Computed values

When CuIn3N2S2 (P-4m2, tetragonal) is calculated with HSE12s (remark: without LO-TO splitting), the highest optical phonon frequency at Γ is 546 cm-1.

We ran HSE06 hybrid DFT on Ba2MgTe2F2 (P-4m2) (remark: without LO-TO splitting) and found that its highest optical phonon frequency at Γ is 308 cm-1.

When Zn6TiO8 (Fm-3m, cubic) is calculated with r2SCAN meta-GGA (remark: without LO-TO splitting), the highest optical phonon frequency at Γ is 631 cm-1.

When TaCoSn (F-43m, cubic) (at the lattice parameters of VCoSn) is calculated with DFT-LDA (remark: without LO-TO splitting), the highest optical phonon frequency at Γ is 312 cm-1.

When NiTe (R3m, rhombohedral) is calculated with MACE-MPA-0 (machine-learned potential) (remark: without LO-TO splitting), the highest optical phonon frequency at Γ is 195 cm-1.

We ran PET-MAD-S 1.6 (machine-learned potential) on In4NP2As (R3m, rhombohedral) (pressurized to 2 GPa) (remark: without LO-TO splitting) and found that its highest optical phonon frequency at Γ is 529 cm-1.

We ran GGA-PBEsol on In2Al (C2/m, monoclinic) (remark: without LO-TO splitting) and found that its highest optical phonon frequency at Γ is 177 cm-1.

When Cs2NaSbSe4 (I-42m, tetragonal) is calculated with r2SCAN meta-GGA (remark: without LO-TO splitting), the highest optical phonon frequency at Γ is 249 cm-1.

When AuBiS2 (R-3m, rhombohedral) (ε_biax = +1.5% in the (0001) plane, all other strains zero) is calculated with PET-OMat-S (machine-learned potential) (remark: without LO-TO splitting), the highest optical phonon frequency at Γ is 362 cm-1.

We ran r2SCAN meta-GGA on VRh (Pm-3m) (remark: without LO-TO splitting) and found that its highest optical phonon frequency at Γ is 183 cm-1.

We ran MACE-MPA-0 (machine-learned potential) on TaPt2 (Immm, orthorhombic) (pressurized to 12 GPa) (remark: without LO-TO splitting) and found that its highest optical phonon frequency at Γ is 176 cm-1.

We ran PET-MAD-S 1.6 (machine-learned potential) on Rh2PtCu3 (Amm2) (remark: without LO-TO splitting) and found that its highest optical phonon frequency at Γ is 237 cm-1.

We ran PET-OMat-S (machine-learned potential) on Mn2Fe7 (P-31m) (remark: not the ground state; without LO-TO splitting) and found that its highest optical phonon frequency at Γ is 241 cm-1.

When Te2As2S (R-3m) (at 2 GPa) is calculated with rev-vdW-DF2 (remark: without LO-TO splitting), the highest optical phonon frequency at Γ is 226 cm-1.

When Ba2AgAu (P3m1, trigonal) is calculated with GGA-PBEsol (remark: without LO-TO splitting), the highest optical phonon frequency at Γ is 104 cm-1.

When Ti4MoWAl6 (C2/m, monoclinic) is calculated with r2SCAN meta-GGA (remark: without LO-TO splitting), the highest optical phonon frequency at Γ is 364 cm-1.